Computed values

In vacancy near the pseudomorphic In<sub>0.5</sub>Ga<sub>0.5</sub>As/InP(001) interface, interface 1, 3.7 Å into InP, 4×P coordination; HSE06 (remark: one site in one model; one charge is only metastable; the defect moves or rebonds away from this site; this method missed its lab check; includes rebonding); 1D configuration coordinate offset ΔQ, charge states +1/-3 18.1 amu^½ Å
GaAs, C<sub>i</sub> defect, net spin moment: 2 μB for charge 0, 1 μB for charge -1; HSE06 (remark: the spin is unsure); mass-weighted lattice relaxation ΔQ between the 0 and -1 charge states 6.18 amu^½ Å; ΔR<sub>max</sub> between charge states 0 and -1 0.61 Å
V_O near the HfO<sub>2</sub>/GaAs(110) interface, 0.0 Å deep in GaAs, measured from interface 1 (upper (110) face of GaAs against HfO<sub>2</sub>), 1 Ga + 1 Hf neighbours; HSE06 (remark: one site in one model; this method missed its lab check; includes rebonding); 1D configuration coordinate offset ΔQ, charge states 0/-2 14.0 amu^½ Å
diamond cubic Si (Fd-3m), Al on Si's site next to In on Si's site, net spin 0 μB at charge 0 and 1 μB at charge -1; r2SCAN; mass-weighted lattice relaxation ΔQ between the 0 and -1 charge states 1.55 amu^½ Å; ΔR<sub>max</sub> between charge states 0 and -1 0.13 Å
monoclinic ZrO<sub>2</sub>, Tc<sub>Zr</sub> defect, net spin moment: 1 μB for charge -4, 0 μB for charge -5; r2SCAN (remark: one charge is never the lowest (negative U)); mass-weighted lattice relaxation ΔQ between the -4 and -5 charge states 1.82 amu^½ Å; ΔR<sub>max</sub> between charge states -4 and -5 0.13 Å
HfSiO4 (I41/amd), Cu on Hf's site, net spin 3 μB at charge 0 and 2 μB at charge -1; HISS (remark: the same atoms are lower as another defect; the spin is unsure); mass-weighted lattice relaxation ΔQ between the 0 and -1 charge states 2.74 amu^½ Å; ΔR<sub>max</sub> between charge states 0 and -1 0.15 Å
AlN, As<sub>N</sub> defect, net spin moment: 1 μB for charge +3, 2 μB for charge +2; HISS (remark: the spin is unsure); mass-weighted lattice relaxation ΔQ between the +3 and +2 charge states 6.33 amu^½ Å; ΔR<sub>max</sub> between charge states +3 and +2 0.68 Å
antiferrodistortive SrTiO<sub>3</sub>, Cu<sub>Ti</sub> defect, net spin moment: 0 μB for charge +1, 1 μB for charge 0; DD-r2SCAN (remark: depends on the cell's size; may include a distortion of the host itself); mass-weighted lattice relaxation ΔQ between the +1 and 0 charge states 2.69 amu^½ Å; ΔR<sub>max</sub> between charge states +1 and 0 0.16 Å
tetragonal GeO<sub>2</sub>, Hg<sub>Ge</sub> defect, net spin moment: 1 μB for charge -1, 0 μB for charge -2; r2SCAN; mass-weighted lattice relaxation ΔQ between the -1 and -2 charge states 1.08 amu^½ Å; ΔR<sub>max</sub> between charge states -1 and -2 0.09 Å
4H-SiC (P63mc), Ti on Si's site next to interstitial H, on the quasi-cubic site of Si, net spin 1 μB at charge 0 and 0 μB at charge -1, in a metastable form at charge 0; HSE06 (remark: one charge is never the lowest (negative U)); mass-weighted lattice relaxation ΔQ between the 0 and -1 charge states 1.14 amu^½ Å; ΔR<sub>max</sub> between charge states 0 and -1 0.13 Å
monoclinic HfO2 (P21/c), Al on Hf's site next to Al on Hf's site, net spin 1 μB at charge -1 and 0 μB at charge -2, in a metastable form at charge -1; HSE06 (remark: one charge is never the lowest (negative U)); mass-weighted lattice relaxation ΔQ between the -1 and -2 charge states 2.85 amu^½ Å; ΔR<sub>max</sub> between charge states -1 and -2 0.25 Å
ZnO, Cu<sub>Zn</sub> defect, net spin moment: 2 μB for charge +1, 1 μB for charge 0; HSE06; mass-weighted lattice relaxation ΔQ between the +1 and 0 charge states 1.80 amu^½ Å; ΔR<sub>max</sub> between charge states +1 and 0 0.15 Å
diamond (C), nearest-neighbor O<sub>C</sub>–Be<sub>C</sub> pair, net spin moment: 0 μB for charge 0, 1 μB for charge -1; DD-r2SCAN; mass-weighted lattice relaxation ΔQ between the 0 and -1 charge states 1.52 amu^½ Å; ΔR<sub>max</sub> between charge states 0 and -1 0.28 Å
alpha-Al<sub>2</sub>O<sub>3</sub> (R-3c), N<sub>i</sub> defect, net spin moment: 1 μB for charge +2, 2 μB for charge +1; HSE06 (remark: the same atoms are lower as another defect); mass-weighted lattice relaxation ΔQ between the +2 and +1 charge states 3.73 amu^½ Å; ΔR<sub>max</sub> between charge states +2 and +1 0.61 Å
GaP, Va<sub>P</sub> defect, net spin moment: 0 μB for charge -1, 1 μB for charge -2; r2SCAN (remark: one charge is never the lowest (negative U)); mass-weighted lattice relaxation ΔQ between the -1 and -2 charge states 3.48 amu^½ Å; ΔR<sub>max</sub> between charge states -1 and -2 0.19 Å
α-SnO, Va<sub>O</sub> defect, net spin moment: 0 μB for charge +2, 1 μB for charge +1; HSE06 (remark: one charge is never the lowest (negative U)); mass-weighted lattice relaxation ΔQ between the +2 and +1 charge states 4.39 amu^½ Å; ΔR<sub>max</sub> between charge states +2 and +1 0.23 Å